Computed values

formula & space group & theory & result \\
\hline
Y4Ni2SnGe4 & C2/m, #12 & r2SCAN meta-GGA & avg. Im ε_inter for λ from 800 to 2500 nm 35 \\
FeCo3 & P2/m, #10 & r2SCAN meta-GGA & bulk modulus B 202 GPa \\
Ba2Ni2Cu & Immm, #71 & r2SCAN meta-GGA & avg. Im ε_inter for λ from 800 to 2500 nm 27 \\
Rb2PuZrTe4 & P2/m, #10 & r2SCAN+rVV10 & on-site magnetic moment m_Pu 5.13 μB; on-site magnetic moment m_Zr 0.45 μB \\
Pt2CuZn6 & C2/m, #12 & r2SCAN meta-GGA & elastic stiffness constant C44 82.3 GPa; elastic stiffness constant C55 42.5 GPa; elastic stiffness constant C66 76.7 GPa; elastic stiffness constant C15 10.8 GPa; elastic stiffness constant C25 4.5 GPa; elastic stiffness constant C35 -18.1 GPa \\
TiNi6Ga & P4/mmm, #123 & r2SCAN meta-GGA & imaginary part of the interband dielectric function at 0.5 eV 22; imaginary part of the interband dielectric function at 0.75 eV 42; imaginary part of the interband dielectric function at 1 eV 56; imaginary part of the interband dielectric function at 1.25 eV 54; imaginary part of the interband dielectric function at 1.5 eV 49; imaginary part of the interband dielectric function at 2 eV 33 \\
CrSnF4 & C2/c, #15 & r2SCAN+U & magnitude of the Cr spin magnetic moment with spin-orbit coupling 3.12 μB \\
Ti6CTe & R-3m, #166 & r2SCAN meta-GGA & Ti–C nearest-neighbor distance 2.07 Å; Ti–Te nearest-neighbor distance 2.86 Å \\
WTeCl9 & P-1 & r2SCAN+U+rVV10 & effective mass of electrons 6.60 m_e \\
CsSnMoF6 & Imma & r2SCAN+U & average spin moment ms per Mo site including the moments it induces 3 μB \\
BaSrTi2N4 & P4mm, #99 & r2SCAN meta-GGA & effective mass of electrons 0.33 m_e \\
Sr3Ag2Sn4 & C2/m, #12 & r2SCAN meta-GGA & bulk modulus B 44 GPa \\
Ba8Sn2P & C2/m & r2SCAN meta-GGA & V/N 44.4 Å3/atom \\
LaRh2Al9 & P6/mmm, #191 & r2SCAN meta-GGA & g(EF) 0.27 per eV per atom \\
In6MoO12 & R-3, #148 & GW (G₀W₀@r2SCAN) & calculated energy band gap 3.62 eV \\
EuAu & Pnma, #62 & r2SCAN meta-GGA & on-site magnetic moment m_Eu 6.87 μB \\
Cs2Hg3Ti2S8 & P-1, #2 & r2SCAN+rVV10 & E above hull 35 meV/atom; energy of cohesion 3.58 eV/atom; ρ 4.89 g/cm3; ΔHf (incl. SOC) -1.038 eV/atom \\
SiNCl & Pca21, #29 & r2SCAN+rVV10 shifted to the HSE06 gap & long-wavelength limit of the optical refractive index n∞ 1.77; electronic dielectric constant 3.12; real part of the complex refractive index at 589 nm 1.79; long-wavelength birefringence 0.087; optical birefringence at 589 nm 0.092; Abbe value 54 \\
Ba2Ga3Si & P-6m2, #187 & r2SCAN meta-GGA & g(EF) 0.52 per eV per atom \\
C14H28Eu2N4O24 & P-1, #2 & r2SCAN+rVV10 & hole mass 33° off [10−1] 26 m_e \\
Cs3Gd(PO4)2 & P21, #4 & r2SCAN meta-GGA & E above hull 0.0 meV/atom; energy of cohesion 5.30 eV/atom; ρ 4.54 g/cm3 \\
Ba2ZrTe4 & P21/m, #11 & r2SCAN+rVV10 & Zr–Te nearest-neighbor distance 2.72 Å; Ba–Te nearest-neighbor distance 3.47 Å \\
V2Te & P4/nmm & r2SCAN+rVV10 & g(EF) 0.55 per eV per atom \\
WAl5 & R-3c, #167 & r2SCAN meta-GGA & real part ε1 of the complex permittivity for 633 nm light 8.0; Im(ε) at 633 nm 30 \\